At the r2SCAN meta-GGA level, Vac_O-Li_Zn in IGZO (P2/m) (Ga and Zn ordered in rows, charge +1, on the O site with 1 Zn at 1.98 Å and 3 In at 2.15 to 2.17 Å, atom: O with 1 Ga at 1.89 Å, 1 Li at 1.91 Å, 1 Zn at 1.99 Å and 1 In at 2.37 Å, 1.9 Å from the defect) shows a Bader charge of O (ground state) of -1.32 e and a change in the Bader charge of O (from the perfect crystal) of -0.02 e.